Calculated properties

- (110)-oriented Y3Te2Se surface [#139], 8.9 Å thick film: r²SCAN+SOC (remark: doubtful: it includes the strain energy of another functional's geometry) surface energy 0.44 J/m²
- (001)-oriented Pd4PtTa2 surface [#12], 12.6 Å thick film: r²SCAN+SOC surface energy 2.51 J/m²
- (100)-oriented Ni2ScGe2 surface [#139], 5.8 Å thick film: r²SCAN surface energy 1.72 J/m²
- ZrIrCuAl [F-43m], (110) surface, 6.6 Å film: MS1 (remark: doubtful: it includes the strain energy of another functional's geometry) surface energy 1.75 J/m²
- (101)-oriented In6La surface [#125], 7.8 Å thick film: MS-PBEl (remark: doubtful: it includes the strain energy of another functional's geometry) surface energy 0.59 J/m²
- (110)-oriented ULaAs2 surface [#123], 5.9 Å thick film: HSE06 (remark: doubtful: it includes the strain energy of another functional's geometry) surface energy 0.59 J/m²
- (10-10)-oriented La2Mg6Ge3 surface [#189], 14.2 Å thick film: PET-OMAD-S (machine-learned potential) surface energy 0.78 J/m²
- (110)-oriented Cu3NiSc4 surface [#123], 6.7 Å thick film: HSE06 (remark: doubtful: it includes the strain energy of another functional's geometry) surface energy 1.38 J/m²
- (101)-oriented Co4LaCaP4 surface [#123], 3.5 Å thick film: vdW-DF-C09 (remark: doubtful: it includes the strain energy of another functional's geometry) surface energy 1.83 J/m²
- (11-20)-oriented HgCaO2 surface [#166], 3.6 Å thick film: LDA surface energy 0.81 J/m²
- (110)-oriented ScY2Mg surface [#123], 5.0 Å thick film: LDA (remark: doubtful: it includes the strain energy of another functional's geometry) surface energy 1.02 J/m²
- (110)-oriented Ni3AsS surface [#26], 9.5 Å thick film: HSE06 (remark: doubtful: it includes the strain energy of another functional's geometry) surface energy 0.81 J/m²
- IrAl3 [P63/mmc], (0001) surface, 11.6 Å film: HSE06 (remark: doubtful: it includes the strain energy of another functional's geometry) surface energy 1.63 J/m²
- (100)-oriented Al2Au2Dy surface [#129], 4.3 Å thick film: PET-OMat-S (machine-learned potential) surface energy 1.05 J/m²
- (11-20)-oriented Ga3InN2Sb2 surface [#160], 3.8 Å thick film: GGA-PBEsol surface energy 0.16 J/m²
- (11-20)-oriented 2H-gold surface, 7.1 Å thick film: GGA-PBEsol surface energy 1.16 J/m²; vs measured: Au (fcc, Fm-3m): mean surface energy 1.4 J/m² (solid surface tension)
- Y2SbTe [R-3m], (11-20) surface, 6.5 Å film: GGA-PBEsol surface energy 1.03 J/m²
- (100)-oriented Fe4YSi2 surface [#136], 10.5 Å thick film: GGA-PBEsol surface energy 2.39 J/m²
- (110)-oriented ZnRuHf2 surface [#123], 6.8 Å thick film: HSE06 (remark: doubtful: it includes the strain energy of another functional's geometry) surface energy 2.01 J/m²
- (110)-oriented Zn4CuHf5 surface [#123], 9.2 Å thick film: HSEsol (remark: doubtful: it includes the strain energy of another functional's geometry) surface energy 2.08 J/m²
- SmOF [R-3m], (0001) surface, 12.8 Å film: r²SCAN+SOC (remark: doubtful: it includes the strain energy of another functional's geometry) surface energy 1.22 J/m²
- (110)-oriented PtCoFe2B2 surface [#42], 5.5 Å thick film: HSE06 (remark: doubtful: it includes the strain energy of another functional's geometry) surface energy 1.97 J/m²
- YNi4Sn6 [I-42m], (001) surface, 9.3 Å film: HSE12s (remark: doubtful: it includes the strain energy of another functional's geometry) surface energy 0.77 J/m²
- (100)-oriented RhIr2Cr surface [#139], 7.5 Å thick film: PET-OMat-S (machine-learned potential) surface energy 2.92 J/m²